First-principles data

| formula | symmetry | system | functional | remark | result |
|---|---|---|---|---|---|
| Rh10SnPb | Cmmm, no. 65 | (1+1) SL | PET-OMat-S (machine-learned potential) | - | arithmetic mean of the Voigt and Reuss shear moduli 83.70 GPa; E_VRH 220.5 GPa; νH 0.317; polycrystalline P-wave velocity 5.050 km s⁻¹; polycrystalline shear wave velocity 2.612 km s⁻¹; Debye temperature from elastic constants 350.8 K |
| BaSrCuO3 | Pmmn, no. 59 | (2+2) SL | DFT (r2SCAN) | - | density of states within about 0.4 eV of the Fermi energy 0.128 states/eV per atom; spin polarization ratio near the Fermi energy 16.32 % |
| Y2Co4SiGe | C2/m | 2 + 2 superlattice | DFT (PBEsol) | - | magnetization M 0.05 Bohr magnetons per atom |
| CrHfN2 | I4_1/amd, no. 141 | - | r²SCAN+rVV10 | - | average volume per atom 10.5 Å^3/atom |
| CsCl-type NdHg | - | - | hybrid DFT (HSE06) | doubtful: the run may have ended in a false, metastable or unconverged electronic or spin state | density of states within about 0.4 eV of the Fermi energy 2.138 states/eV per atom; spin polarization ratio near the Fermi energy 72.46 %; highest spin magnetic moment among all atomic sites 3.817 μB |
| CdPbP2 | I-42d, no. 122 | - | PET-MAD-S 1.6 (machine-learned potential) | - | average volume per atom 27.0 Å^3/atom |
| RhAuIn4 | P4/mmm, no. 123 | - | hybrid DFT (HSE06) | - | density of states within about 0.4 eV of the Fermi energy 0.360 states/eV per atom |
| KAgBr2 | Pmmn, no. 59 | (2+2) SL | DFT (LDA) | doubtful | directionally averaged hole effective mass (harmonic mean) 1.024 m_e |